LDA run on Sr2HfTiO6 in I4/m, no. 87, (100)-oriented surface, 11.1 Å slab finished: surface energy per unit area = 1.37 J/m^2
MACE-MPA-0 (machine-learned potential) run on SiGe2N4 in P2_1/m, no. 11, (010)-oriented surface, 7.6 Å slab finished: surface energy per unit area = 2.01 J/m^2
SevenNet-0 (machine-learned potential) run on B2 cesium chloride, (110)-oriented surface, 14.4 Å slab finished: surface energy per unit area = 0.13 J/m^2
EAM (force field) run on L10 iron platinum, (110)-oriented surface, 5.7 Å slab finished: surface energy per unit area = 2.67 J/m^2
PBE run on nickel disulfide in Pnma, no. 62, (001)-oriented surface, 5.5 Å slab finished: surface energy per unit area = 0.25 J/m^2
PET-OMat-S (machine-learned potential) run on ScAlN2 in Pna21, (010) surface, 3.4 Å film finished: surface energy per unit area = 1.51 J/m^2
WC run on alpha-diplatinum silicide, (100)-oriented surface, 7.9 Å slab (remark: doubtful: it includes the strain energy of another functional's geometry) finished: surface energy per unit area = 1.95 J/m^2
PBE run on Sc5InN6 in C2/m, no. 12, (100)-oriented surface, 13.7 Å slab finished: surface energy per unit area = 1.17 J/m^2
PET-OMat-S (machine-learned potential) run on sphalerite zinc selenide, (110)-oriented surface, 11.9 Å slab finished: surface energy per unit area = 0.31 J/m^2 [measured: surface energy 0.6 J/m² ((110) face, fracture energy, fracture experiments)]
PBEsol run on TiVCo2Si2 in Pmn2_1, no. 31, (100)-oriented surface, 7.2 Å slab (remark: doubtful: it includes the strain energy of another functional's geometry) finished: surface energy per unit area = 3.09 J/m^2
r2SCAN run on MgZnSe2 in P4/mmm, (110) surface, 10.9 Å film (remark: doubtful: it includes the strain energy of another functional's geometry) finished: surface energy per unit area = 0.32 J/m^2
PBE run on HfZr4Se10 in R-3m, no. 166, (10-11)-oriented surface, 8.5 Å slab (remark: doubtful: it includes the strain energy of another functional's geometry) finished: surface energy per unit area = -0.06 J/m^2
PET-OMat-S (machine-learned potential) run on ZrTi2N3 in C2/m, no. 12, (100)-oriented surface, 13.0 Å slab finished: surface energy per unit area = 0.92 J/m^2
RPBE run on 4H hexagonal silver, (0001)-oriented surface, 4.8 Å slab finished: surface energy per unit area = 0.54 J/m^2 [measured: Ag (Fm-3m): mean surface energy 1.14 J/m² (crystal-vapour)]
r2SCAN run on HfTiSi4 in Amm2, no. 38, (010)-oriented surface, 7.2 Å slab (remark: doubtful: it includes the strain energy of another functional's geometry) finished: surface energy per unit area = 2.02 J/m^2
PBE run on BaNCSCl in P2_1/m, no. 11, (010)-oriented surface, 11.4 Å slab (remark: doubtful: it includes the strain energy of another functional's geometry) finished: surface energy per unit area = 0.24 J/m^2